DFT results

According to r²SCAN ΔSCF on r²SCAN+rVV10 geometries, a Hf atom (in C8H19HfO3; bonded to 3 O, and to 2 O of the surface) of the adsorbed product of the step O-Hf(OtBu)3* + H2O → O-Hf(OH)(OtBu)2* + tBuOH (earlier: Hf(OtBu)4 binds at O-H and loses OtBu as tBuOH) on hydroxylated m-HfO2(-111) with terminal and bridging OH coverages of 2.3 and 2.3 nm⁻² (0.76 nm⁻² coverage) (remark: not checked against measurements; the product may have lower forms; less sure for a transition metal in a compound) has a core-level Hf 4f7/2 binding-energy shift (relative to Hf bonded to 4 O in gaseous Hf(OtBu)4) of 0.29 eV, an initial-state part of the Hf 4f7/2 shift (relative to Hf bonded to 4 O in gaseous Hf(OtBu)4) of 1.23 eV and a final-state (screening) part of the Hf 4f7/2 shift (relative to Hf bonded to 4 O in gaseous Hf(OtBu)4) of -0.94 eV.